{"formula": "HfTa₂O₆(10-10) slab", "sg": "P-3m1", "case": "film 12.6 angstroms in thickness", "xc": "DFT-r2SCAN", "workfunction [eV]": 3.05}
{"formula": "SiMoN2H4", "sg": "Amm2", "xc": "PET-OMAD-S (machine-learned potential)", "remark": "doubtful: it includes the strain energy of another functional's geometry", "formation energy per atom [eV per atom]": 0.04}
{"formula": "K5Cl3Br2", "sg": "C2/m", "case": "(100) surface, 19.9 Å film", "xc": "DFT-PBE", "EA [eV]": 2.54}
{"formula": "SnSiC₂(11-20) slab", "sg": "R3m", "case": "film 8.3 angstroms in thickness", "xc": "DFT-PBEsol", "remark": "doubtful: the gap is so narrow that the bands may be crossed or inverted", "calculated lowest direct band-gap energy E_dir [eV]": 0.337}
{"formula": "Cd3HgTe4", "sg": "P-43m", "xc": "DFT-r2SCAN", "mixing enthalpy with respect to F-43m CdTe and F-43m HgTe [meV per atom]": 3.434}
{"formula": "ZrTiN(1 0 0) slab", "sg": "Pmn2₁", "case": "film 7.8 angstroms in thickness", "xc": "DFT (LDA)", "surface energy γ [J/m^2]": 2.70}
{"formula": "GaAlO₃", "sg": "R32", "xc": "DFT-PBEsol", "remark": "doubtful: it includes the strain energy of another functional's geometry", "formation energy per atom [eV per atom]": -2.47}
{"formula": "Hf₃ZrN₄", "sg": "Pmmm", "xc": "DFT-PBEsol", "formation energy per atom [eV per atom]": -1.98}
{"formula": "ScInO₃", "sg": "R3c", "xc": "HSEsol", "calculated bandgap energy [eV]": 4.30}
{"formula": "HfTaN2", "sg": "P-6m2", "case": "(11-20) surface, 6.1 Å film", "xc": "PET-OMat-S (machine-learned potential)", "surface energy γ [J/m^2]": 2.04}
{"formula": "Na₂Bi₂SO₃", "sg": "Imm2", "xc": "DFT-r2SCAN", "formation energy per atom [eV per atom]": -1.22}
{"formula": "potassium thioantimonate(0 0 1) slab", "sg": "I-43m", "case": "film 19.2 angstroms in thickness", "xc": "PET-OMAD-S (machine-learned potential)", "surface energy γ [J/m^2]": 0.23}
{"formula": "AlSb", "sg": "P3m1", "case": "neutral Al-on-Sb antisite, under +1% of biaxial strain in the (0001) plane, 36-atom cell, Al-rich", "xc": "PET-OMat-S (machine-learned potential)", "ΔE_f [eV]": 1.90}
{"formula": "WSeTe", "sg": "Pm", "case": "two-dimensional (2D) nanosheet, 1-layer slab", "xc": "HSE06@PBE", "calculated bandgap energy [eV]": 1.71}
{"formula": "Mg₃SiGe₂N₃P₃", "sg": "P31m", "xc": "MACE-MPA-0 (machine-learned potential)", "bulk modulus [GPa]": 101}
{"formula": "InGaSeTe", "sg": "R3m", "xc": "PET-OMat-S+D3(BJ) (machine-learned potential)", "average volume per atom [Å3/atom]": 29.4}
{"formula": "NaTh₃", "sg": "Pm-3m", "case": "neutral Th self-interstitial (Thᵢ), calculated in a cell of 32 atoms", "xc": "DFT-r2SCAN", "maximum host-atom displacement [angstrom]": 3.764}
{"formula": "Cd₂SSe(10-10) slab", "sg": "P6₃mc", "case": "film 11.0 angstroms in thickness", "xc": "DFT-r2SCAN", "VBM depth below vacuum [eV]": 5.83}
{"formula": "NbWS₄", "sg": "Pmma", "case": "two-dimensional (2D) nanosheet, layer count 2", "xc": "DFT-PBEsol", "workfunction [eV]": 5.97}
{"formula": "TaMo", "sg": "Pm-3m", "case": "Zr-for-Ta substitution (Zr_Ta), sublattice concentration 1/16", "xc": "PET-MAD-S 1.6 (machine-learned potential)", "substitutional energy [eV]": 0.63}
{"formula": "T′-lanthanum cuprate(1 0 0) slab", "sg": "I4/mmm", "case": "film 4.0 angstroms in thickness", "xc": "DFT-PBEsol", "density of states within about 0.2 eV of the Fermi energy [states/eV per atom]": 0.222}
{"formula": "MgZnO2", "sg": "R-3m", "observed": "Mg0.5Zn0.5O (alloy): band gap = 4.5 eV (film, metastable solid solution)", "xc": "HSE06@PBE", "calculated bandgap energy [eV]": 4.17}
{"formula": "InGa₃N₄", "sg": "P-43m", "case": "Zn-for-In substitution (Zn_In), sublattice concentration 1/4", "xc": "SevenNet-l3i5 (machine-learned potential)", "substitutional energy [eV]": 0.21}
{"formula": "Al₅InGa₂Se₈", "case": "two-dimensional (2D) nanosheet", "xc": "AM05", "remark": "doubtful: it includes the strain energy of another functional's geometry", "E_mix (reference: In₃GaSe₄ and Al₃GaSe₄ sheets of the same type) [meV per atom]": -4.811}